Computed values

Within WC, KRhO2 (space group P63/mmc) is found to have a hole conductivity effective mass (directional harmonic mean) of 5.699 m₀.